| Compound | Symmetry | Case | Functional | Result |
|---|---|---|---|---|
| CaHf4TiCo4PtSb6 | P3m1 | temperature: 300 | Boltzmann equation in the hybrid HSE06 | mean width of the phonons, as a share of their frequency, in HSE06 at 300 K 0.5 %; share of the lattice thermal conductivity that is tunnelling between modes at 300 K by the Boltzmann equation in HSE06 2.30 % |
| copper zinc oxide (CuZnO2) | P-4m2 | temperature: 300 | Boltzmann equation in the hybrid HSE06 | mean width of the phonons, as a share of their frequency, in HSE06 at 300 K 2.5 %; share of the lattice thermal conductivity that is tunnelling between modes at 300 K by the Boltzmann equation in HSE06 1.12 % |
| boron trioxide | Fdd2 | temperature: 300 | Boltzmann equation in the hybrid HSE06 | mean width of the phonons, as a share of their frequency, in HSE06 at 300 K 29.3 % |
| magnesium copper silver antimonide (Mg4CuAg3Sb4) | I-4m2 | temperature: 300 | Boltzmann equation in the hybrid HSE06 | mean width of the phonons, as a share of their frequency, in HSE06 at 300 K 5.5 %; share of the lattice thermal conductivity that is tunnelling between modes in HSE06 at 300 K 36 % |
| SrPbLa2Ni2Ru2O12 | R3 | temperature: 300 | Boltzmann equation in the hybrid HSE06 | mean width of the phonons, as a share of their frequency, in HSE06 at 300 K 5.7 %; share of the lattice thermal conductivity that is tunnelling between modes in HSE06 at 300 K 51 % |
| gallium tin vanadium oxide (GaSnVO5) | P-1 | temperature: 300 | Boltzmann equation in the hybrid HSE06 | mean width of the phonons, as a share of their frequency, in HSE06 at 300 K 0.9 %; share of the lattice thermal conductivity that is tunnelling between modes at 300 K by the Boltzmann equation in HSE06 1.35 % |
| CaB2O4 | C2/c | temperature: 300 | Boltzmann equation in the hybrid HSE06 | mean width of the phonons, as a share of their frequency, in HSE06 at 300 K 4.0 %; share of the lattice thermal conductivity that is tunnelling between modes at 300 K by the Boltzmann equation in HSE06 17.84 % |
| LiMg4V3O12 | I-42d | temperature: 300 | Boltzmann equation in the hybrid HSE06 | mean width of the phonons, as a share of their frequency, in HSE06 at 300 K 25.4 % |